ωB97X-D3(BJ) predicts that the reactant complex of the gas-phase protolysis TiI4 + CH3SH → Ti(CH3S)I3 + HI (singlet) has a separation of the hydrogen and iodine atoms between which the reaction forms a bond of 3.30 angstrom and a Mayer bond order for the hydrogen–iodine bond established in the course of the reaction of 0.00.